Calculated properties

- rhombohedral F6NaRh (#148): SevenNet-0 (machine-learned potential) (remark: doubtful: it relaxed to a cell whose proportions differ from the given one's by over 8%) G_H 4.16 GPa, Young's modulus (Voigt–Reuss–Hill average) 10.48 GPa, elastic tensor component C11 11.91 GPa, elastic tensor component C12 2.70 GPa, elastic tensor component C13 6.19 GPa, elastic tensor component C33 13.33 GPa
- monoclinic Ca2Cu4SeTe3 (#8): DFT-LDA calculated lowest direct bandgap 0.613 eV
- rhombohedral N3TaW2 (#155): HSE06 hybrid DFT (remark: doubtful: it includes the strain energy of another functional's geometry) energy of mixing ΔE_mix (reference states: WN and TaN, both in space group P-6m2) -4.846 meV atom⁻¹
- RuRh3Ga4 (P4/mmm): HSE06 hybrid DFT calculated bandgap 0.0 eV
- tetragonal Ag2Br4Zn (#82): DFT (PBEsol) E_form -0.6 eV atom⁻¹
- orthorhombic Cl5CsNa4 (#71): DD-RSH-CAM+SOC calculated bandgap 8.3 eV
- Sr2Ag3In (Cm), at 3 GPa: rev-vdW-DF2 atomic volume 25 Å³ per atom
- rhombohedral Al3Cd2InO8 (#166): DFT (PBEsol) mean high-frequency relative permittivity 4.163, mean long-wavelength refractive index 2.040, n_e − n_o 0.128